Calculated properties

Formula & Space group & Method & Largest lasting moment of a d shell in the paramagnet [μB] & Largest instantaneous moment of a d shell [μB] & Mass enhancement of the quasiparticles \\
\hline
ZrTiSi$_2$Se$_2$ & P4mm & PBEsol+DMFT & 0.056 & 1.569 & 1.073 \\